At the r2SCAN meta-GGA level, lithium antimonate (No. 161) shows a max. k_t² of 0.5 %, a maximum longitudinal piezoelectric coefficient d33 of 1.4 pC/N, a highest longitudinal piezoelectric stress constant of 0.45 C m⁻², a largest thin-film transverse piezoelectric coefficient e31,f of 0.62 C m⁻², a maximum longitudinal piezoelectric voltage coefficient of 12.8 mV m/N and a maximum piezoelectric energy-harvesting FOM (e31,f)²/(ε_0ε_r) of 2.6 GPa.

At the r2SCAN meta-GGA level, Rb4Ta3SbO12 (No. 5) shows a max. k_t² of 0.8 %, a maximum longitudinal piezoelectric coefficient d33 of 3.0 pC/N, a highest longitudinal piezoelectric stress constant of 0.39 C m⁻², a largest thin-film transverse piezoelectric coefficient e31,f of 0.19 C m⁻², a maximum longitudinal piezoelectric voltage coefficient of 28.0 mV m/N and a maximum piezoelectric energy-harvesting FOM (e31,f)²/(ε_0ε_r) of 0.4 GPa.

At the r2SCAN meta-GGA level, Hf3GeO8 (No. 121) shows a max. k_t² of 8.9 %, a maximum longitudinal piezoelectric coefficient d33 of 65.0 pC/N, a highest longitudinal piezoelectric stress constant of 2.35 C m⁻², a largest thin-film transverse piezoelectric coefficient e31,f of 6.23 C m⁻², a maximum longitudinal piezoelectric voltage coefficient of 149.0 mV m/N and a maximum piezoelectric energy-harvesting FOM (e31,f)²/(ε_0ε_r) of 105.3 GPa.

According to r2SCAN+rVV10, barium oxychloride (No. 186) has a max. k_t² of 3.5 %, a maximum longitudinal piezoelectric coefficient d33 of 14.0 pC/N, a highest longitudinal piezoelectric stress constant of 0.32 C m⁻², a largest thin-film transverse piezoelectric coefficient e31,f of 0.28 C m⁻², a maximum longitudinal piezoelectric voltage coefficient of 181.8 mV m/N and a maximum piezoelectric energy-harvesting FOM (e31,f)²/(ε_0ε_r) of 1.1 GPa.